{"formula": "one added water molecule (whole or as two hydroxyls) in amorphous InGaZnO4 of low density (5.53 g/cm³)", "case": "Fermi level at the conduction band minimum, against water vapour", "xc": "DD-PBE0", "remark": "a learned potential made the glass; not checked against measurements, and a related check on crystals missed; without dispersion", "standard deviation over sites beside voids of the formation energy (charge 0, as two hydroxyls) [eV]": 0.29, "standard deviation over sites beside voids of the formation energy (charge 0, as a whole molecule) [eV]": 0.19}
{"formula": "molecular H2 trapped interstitially in an amorphous In/Ga/Zn oxide, In:Ga:Zn = 3:2:1", "case": "relative to H2 in the gas phase, for EF at the conduction band minimum", "xc": "r2SCAN meta-GGA", "remark": "a learned potential made the glass; not checked against measurements", "site-to-site standard deviation of the formation energy E_f of undissociated H2 beside voids (charge 0) [eV]": 0.12}
{"formula": "molecular N2 trapped interstitially in an amorphous In/Ga/Zn oxide, In:Ga:Zn = 2:1:3", "case": "relative to N2 in the gas phase, for EF at the conduction band minimum", "xc": "DD-PBE0", "remark": "a learned potential made the glass; not checked against measurements; without dispersion", "std. dev. of E_form over sites bordering voids at charge 0 [eV]": 0.58}
{"formula": "an interstitial H2 molecule in amorphous In-Ga-Zn oxide (In:Ga:Zn = 4:2:3)", "case": "Fermi level at the conduction band minimum, against H2 gas", "xc": "HSE06 (relaxed in HSE06)", "remark": "a learned potential made the glass; not checked against measurements", "site-to-site standard deviation of the formation energy E_f of undissociated H2 beside voids (charge 0) [eV]": 0.07}
{"formula": "one added water molecule (whole or as two hydroxyls) in amorphous In-Zn oxide (In:Zn = 1:3)", "case": "Fermi level at the conduction band minimum, against water vapour", "xc": "DD-PBE0", "remark": "a learned potential made the glass; not checked against measurements, and a related check on crystals missed; without dispersion; the sites that gave a value needn't be typical", "standard deviation over sites beside voids of the formation energy (charge 0, as a whole molecule) [eV]": 0.33}